Calculated properties

compound  symmetry  case  theory  remark  result  experimental value
monoclinic Se₂S  C2, #5  -  HSE06+D3  -  min. optical phonon freq. at Γ (imag. as negative) 84.53 cm-1  -
orthorhombic vanadium(III) oxide  Immm, #71  -  DFT (PBEsol)  -  calculated electronic band gap 0.00 eV  V2O3 (phase not stated): band gap 0.6 eV (approximate, insulating phase below about 150 K)
SrMg2Bi2  Fmmm  -  DFT (PBEsol)  -  atomic volume 30.2 Å3/atom  -
tetragonal ordered IrIn₀.₅Ga₀.₅  P4/mmm, #123  -  DFT-LDA  doubtful  average Fermi velocity 8.117 10⁵ m/s  -
orthorhombic Mn₃FeB₂  Fmm2, #42  (001) plane strained biaxially by -1%  HSE12s  -  atomic volume 8.2 Å3/atom  -
rhombohedral Lu₄Sr₃O₉  R32, #155  in the unit cell of Ba₃Lu₄O₉  hybrid DFT (HSE06)  -  calculated electronic band gap 4.51 eV  -
IrRuO4  Cmmm  1 + 1 superlattice  WC  doubtful: it includes the strain energy of another functional's geometry  formation energy -1.01 eV atom⁻¹  -
rhombohedral Ga₃Sc₄N₇  R-3m, #166  in the unit cell of Sc₄In₃N₇  hybrid DFT (HSE06)  -  calculated electronic band gap 1.39 eV  -